Computed values

- intermetallic Mg5Au6Ga (Immm): r2SCAN E_f -0.5 eV atom⁻¹
- FeB-type zirconium monogermanide: HISS+SOC near-Fermi-level density of states (DOS, window half-width ≈ 0.2 eV) 0.162 states/eV per atom
- As3In4P (Pm): HSE06 calculated largest energy gap near the Fermi level 0.622 eV, calculated energy gap between occupied and unoccupied states 0.622 eV
- intermetallic V3Ru4Zn(11-20) surface (R-3m), 4.2 Å film: r2SCAN vacuum work function 4.7 eV
- TiPdGe (F-43m): r2SCAN a-axis lattice constant 5.917 Å
- zirconium platinum antimonide ZrPt5Sb (P4/mmm), substitutional Sc on the Zr site, 1 in 4: HSE06 near-Fermi-level density of states (DOS, window half-width ≈ 0.4 eV) 0.323 states/eV per atom
- niobium selenide Nb5Se4 (I4/m), substitutional Au on the Nb site (12-fold site), 1 in 15: r2SCAN a-axis lattice constant 10.03 Å, lattice constant c 3.379 Å, average bond length at the dopant site (12 nearest neighbors) 2.938 Å, relative change in volume per atom -0.397 %
- intermetallic ZrTa3V8 (P3m1), neutral vacant vanadium site (site 1 of 4), 36-atom cell, from the pure elements: PBEsol E_f 2.5 eV
- Ga2Al6N7P (P3m1): r2SCAN near-Fermi-level density of states (DOS, window half-width ≈ 0.4 eV) 0.054 states/eV per atom
- intermetallic Ca2PtAu (Fm-3m): r2SCAN+D3(BJ)-ATM near-Fermi-level density of states (DOS, window half-width ≈ 0.4 eV) 0.444 states/eV per atom
- intermetallic MgIr4Zn2Ga (P4/mmm), neutral vacant Zn site (site 2 of 2), 32-atom cell, from the pure elements: PET-OMat-S (machine-learned potential) E_f 3.1 eV
- intermetallic Ba2Mg2ScBi4(001) surface (C2/m), 14.4 Å film: PBEsol surface energy 0.4 J m-2
- BeSeTe3Zn3 (Cm): HISS bulk modulus 57 GPa
- S3TeZr2 (C2/m), neutral vacant S site (site 1 of 3), 36-atom cell: HSE06+D3(BJ) calculated largest energy gap near the Fermi level 0.526 eV, calculated energy gap between occupied and unoccupied states 0.000 eV
- Cr23C6 (Fm-3m), Mo substituting for Cr (3-fold site), 1 in 23: MS-B86bl near-Fermi-level density of states (DOS, window half-width ≈ 0.4 eV) 0.775 states/eV per atom
- Cd5S2Te4Zn (Pm), neutral interstitial Zn, 24-atom cell, from the pure elements: LDA (remark: doubtful: it includes the strain energy of another functional's geometry) E_f 1.7 eV
- CsRb4I5 (R-3m), Sr substituting for Rb (site 2 of 2), 1 in 12: PBEsol (remark: doubtful: the moment doesn't fit the electron count, so bands are partly filled on this k-mesh) net μ_spin per cell 0.556 μ_B, highest spin magnetic moment among all atomic sites 0.028 μ_B
- iron aluminum boride Fe2AlB2 (P4/mbm), substitutional Pb on the Al site, 1 in 6: HSE06 ΔE_sub 5.6 eV
- AsBiSe3 (R3m): r2SCAN+rVV10 a-axis lattice constant 3.954 Å, lattice constant c 28.68 Å, ρ 6.682 g/cm^3, average nearest-neighbor distance 2.762 Å, average interlayer spacing 9.561 Å
- orthorhombic calcium zirconium oxide, substitutional S on the O site (4-fold site), 1 in 24: PBEsol a-axis lattice constant 5.723 Å, cell parameter along the b axis 8.219 Å, lattice constant c 5.593 Å, average bond length at the dopant site (4 nearest neighbors) 2.546 Å, relative change in volume per atom 3.111 %
- TiTaAl4 (Cmcm), Sc substituting for Ti, 1 in 6: TM near-Fermi-level density of states (DOS, window half-width ≈ 0.4 eV) 0.419 states/eV per atom
- intermetallic Mg2Pd3AuZn10 (Cm): PET-MAD-S 1.6 (machine-learned potential) isotropic shear modulus μ (Hill approximation) 30.72 GPa, Hill-averaged Young's modulus 82.48 GPa, maximum zone-centre phonon frequency ω_max of the modelled cell 337.6 1/cm, mixing energy relative to MgPd2Zn5 and MgAu2Zn5 in the Immm structure -0.174 meV per atom, Poisson's ratio ν_H in the Hill approximation 0.343, speed of sound (longitudinal, polycrystalline) 3.935 km/s
- CaAg2S2 (P-3m1), (11-20) surface, 4.1 Å film: r2SCAN+SOC IP 4.9 eV
- BaOSb2Sr3(100) surface (I4mm), 9.9 Å film: PBEsol E_vac − E_CBM 2.1 eV